First-principles data

| Compound | Space group | Case | measured | Method | Result |
|---|---|---|---|---|---|
| orthorhombic Cu₂Ag₆Zn₃Si₂ | #51 | - | - | DFT-r2SCAN | net magnetic moment μ 0.00 μ_B/atom |
| monoclinic bismuth iron oxide | #9 | - | BiFeO3 (perovskite): saturation moment per atom = 0.01 μB (in a saturating field, 5 K, weak ferromagnetism of canted antiferromagnet, epitaxial film, SQUID magnetometry) | r²SCAN+U | net magnetic moment μ 0.00 μ_B/atom |
| orthorhombic Na₂CaPd₂ | #62 | - | - | DFT-r2SCAN | shear modulus 12 GPa; Young's modulus E 31 GPa |
| LaPaO4 | R-3m | - | - | DFT-r2SCAN | shear modulus 80 GPa; Young's modulus E 210 GPa |
| alpha-Rh₂As (331) surface | - | - | - | DFT-r2SCAN | workfunction 4.68 eV |
| cubic Sr₃LaBi₃ | #198 | - | - | r²SCAN+rVV10 | formation energy from the elements -1.20 eV atom⁻¹ |
| triclinic Bi₂₅FeO₃₉ | #1 | - | - | r²SCAN+U | theoretical energy gap including spin-orbit interaction 2.47 eV |
| tetragonal Ti₂Fe₄GaAs | #123 | temperature: 300 | - | DFT-r2SCAN | c-axis lattice thermal conductivity at 300 K from the Boltzmann transport equation with r2SCAN 31.83 W m-1 K-1 |
| cubic CuBe₃₀BSe₃₂ | #215 | temperature: 300 | - | Boltzmann equation in PET-MAD, on a structure that the potential relaxed and DFT didn't | relative weight of the four-phonon channel in the scattering of phonons that carry heat, from MLIP-based Boltzmann transport at 300 K 7.6 %; phonon mean free path at 50% cumulative lattice thermal conductivity at 300 K (BTE, machine-learning potential) 217.8 nm; a-axis lattice thermal conductivity at 300 K (BTE, machine-learned potential) 26.81 W m-1 K-1; MLIP-BTE κ_l ∥ b at 300 K 26.81 W m-1 K-1; lattice thermal conductivity κ_L in the c direction at 300 K from the phonon BTE with a machine learning interatomic potential 26.81 W m-1 K-1 |
| hexagonal dihafnium selenide | #194 | - | - | DFT-r2SCAN | net magnetic moment μ 0.00 μ_B/atom |
| monoclinic Tl₂CuAuGe₂Te₆ | #15 | - | - | DFT-r2SCAN | shear modulus 8 GPa; Young's modulus E 21 GPa |
| trigonal WRe₂N | #156 | - | - | DFT-r2SCAN | density 18.94 g/cm^3; energy of cohesion 7.13 eV atom⁻¹; total DOS at the Fermi energy 0.44 per eV per atom |
| tetragonal CoZn₂Al₆ (211) surface | #139 | spin-unpolarized | - | DFT-r2SCAN | surface formation energy 1.24 J m-2 |
| rhombohedral La₄Sn₃GeO₁₄ | #166 | - | - | DFT-r2SCAN | net magnetic moment μ 0.00 μ_B/atom |
| rock salt magnesium monosulfide | #225 | temperature: 300 | - | DFT-HSE06 | c-axis κ_l at T = 300 K obtained by solving the BTE at the HSE06 level 15.73 W m-1 K-1 |
| orthorhombic CsCuO | #63 | temperature: 600, bands: hse06, carriers: holes, doping: 19 | - | AMSET without the carriers' screening of phonons (r²SCAN's bands fitted to HSE06's, with spin-orbit coupling) | AMSET thermopower at 600 K for 10¹⁹ cm⁻³ hole doping 506 μV K⁻¹; p-type PF_max (AMSET, 600 K) 5.6 μW/(cm K²); (S²σ)_max for hole doping along the highest-PF axis (AMSET, T = 600 K) 16.9 μW/(cm K²); best-to-worst-axis S²σ ratio at 600 K from AMSET, at the hole concentration that maximises the best-axis S²σ 917.3; peak p-type ZT at 600 K with an assumed lattice thermal conductivity 0.26 |
| orthorhombic Ba₂ZnP₂ | #72 | - | - | DFT-r2SCAN | density 4.65 g/cm^3; E_hull (compound itself excluded from the hull) -53 meV atom⁻¹; energy of cohesion 3.57 eV atom⁻¹ |
| hexagonal Rb₃BSe₃ (101̄2) surface | #176 | - | - | DFT-r2SCAN | surface formation energy 0.20 J m-2 |
| hexagonal barium nickel trioxide | #194 | temperature: 300 | - | Boltzmann equation in PET-MAD, on a structure that the potential relaxed and DFT didn't | off-diagonal share of the lattice thermal conductivity at 300 K in an MLIP-based BTE calculation 0.76 %; relative weight of the four-phonon channel in the scattering of phonons that carry heat, from MLIP-based Boltzmann transport at 300 K 11.1 %; phonon mean free path at 50% cumulative lattice thermal conductivity at 300 K (BTE, machine-learning potential) 26.8 nm; a-axis lattice thermal conductivity at 300 K (BTE, machine-learned potential) 3.14 W m-1 K-1; MLIP-BTE κ_l ∥ b at 300 K 3.14 W m-1 K-1; lattice thermal conductivity κ_L in the c direction at 300 K from the phonon BTE with a machine learning interatomic potential 45.36 W m-1 K-1 |
| tetragonal SrGe₂As₂ | #105 | temperature: 300, bands: hse06, carriers: holes, doping: 19 | - | AMSET without the carriers' screening of phonons (r²SCAN's bands fitted to HSE06's, with spin-orbit coupling) | AMSET thermopower at 300 K for 10¹⁹ cm⁻³ hole doping 149 μV K⁻¹; p-type PF_max (AMSET, 300 K) 3.7 μW/(cm K²); (S²σ)_max for hole doping along the highest-PF axis (AMSET, T = 300 K) 3.7 μW/(cm K²); best-to-worst-axis S²σ ratio at 300 K from AMSET, at the hole concentration that maximises the best-axis S²σ 1.0; peak p-type ZT at 300 K with an assumed lattice thermal conductivity 0.10 |
| monoclinic ZrO(O₂) | #11 | - | - | G0W0@r²SCAN | theoretical target G0W0 bandgap for the scissors-shifted spectrum 6.10 eV; theoretical QP gap at the G0W0 level 6.10 eV |
| alpha-dirhodium trioxide | - | - | - | DFT-r2SCAN | atomic volume 10.6 Å3/atom |
| rhombohedral CaCo₂GeO₆ (21̄1̄3) surface | #148 | spin-unpolarized | - | r²SCAN+rVV10 | surface formation energy 1.64 J m-2 |
| tetragonal MoTc₄Si₃ | #140 | - | - | linear response in PBEsol | λ 1.14 |